PET-OMat-S (machine-learned potential) predicts that Ag5S2Cl (space group C2/m) has a formation energy of -0.17 eV/atom.

GGA-PBEsol predicts that Fe7Sn (space group I4/mmm) has a density of states within about 0.2 eV of the Fermi level of 0.846 states/eV per atom, a spin polarisation near the Fermi level of -10.93 %, a largest spin moment on one atom of 2.442 μB, a magnetocrystalline anisotropy (positive for an easy axis) of 0.050 meV/atom, a magnetocrystalline anisotropy per volume (positive for an easy axis) of 0.669 MJ/m³ and an orbital moment of the most magnetic element of 0.057 μB.

r2SCAN meta-GGA gives InAu2Al2P5 (space group C2221) a density of 5.509 g/cm³, a mean distance to the nearest neighbour of 2.385 Å, a lattice constant a of 5.491 Å, a lattice constant b of 28.73 Å, a lattice constant c of 5.484 Å and a mean distance from the Au site to its 4 nearest neighbours of 2.418 Å.

GGA-PBEsol predicts that KCO2H (space group Cmcm) (under biaxial strain of +2% in the (100) plane) has an onset of strong absorption (10 per μm) of 5.556 eV, a reflectance at 589 nm of 5.399 %, a refractive index at 589 nm of 1.605, an extinction coefficient at 589 nm of 0.000, a refractive index at 193 nm of 1.495 and an extinction coefficient at 193 nm of 0.673.

vdW-DF3-opt2 gives CaAuGa3 (space group I4mm) a volume of 19.9 Å³/atom.

r2SCAN+D3(BJ) predicts that C7H4BrNO (space group P21) (at 2 GPa) has a computed band gap of 2.67 eV.

HSE06 hybrid DFT gives ordered AlP0.5Sb0.5 (space group Pmc21) a computed smallest direct gap of 1.453 eV.

PBEsol+DMFT predicts that Co7Au (space group Fm-3m) has a computed band gap of 0.00 eV.

HSE06 hybrid DFT gives SbGaO2Se (space group P4mm) (-1.5% biaxial strain in the (001) plane) a strain normal to the (001) plane of 1.218 %.

HSE12s gives a sheet of SnMoS4 (+1.6% biaxial strain in its plane) an electron affinity of 6.04 eV.

TPSS predicts that Si5C3 (space group P-4m2) has a reflectance at 589 nm of 25.76 %, a refractive index at 589 nm of 2.765, an extinction coefficient at 589 nm of 0.850, a refractive index at 193 nm of 1.571 and an extinction coefficient at 193 nm of 2.611.

PET-OMat-S (machine-learned potential) predicts that Mo2P3 (space group C2/m) has a shear modulus (Hill average) of 77.30 GPa, a Young's modulus (Hill average) of 174.3 GPa, a Poisson's ratio (Hill average) of 0.128, a longitudinal speed of sound in a polycrystal of 5.485 km/s, a transverse speed of sound in a polycrystal of 3.583 km/s and an elastic Debye temperature of 466.8 K.

r2SCAN meta-GGA predicts that PdAuSn2 (space group P-3m1) (at 2 GPa) has an elastic Debye temperature of 202.6 K.

EAM (force field) gives WAu4 (space group I4/m) (uniaxial strain ε = +1% along [100]) an energy relative to the unstrained cell of 0.254 meV/atom and a uniaxial stress, positive in tension of 0.479 GPa.

MS2 predicts that PdMoO4 (space group P2/c) has a density of states within about 0.4 eV of the Fermi level of 0.401 states/eV per atom.

GGA-PBEsol predicts that CsCl-type ruthenium monosilicide has a volume of 12.4 Å³/atom.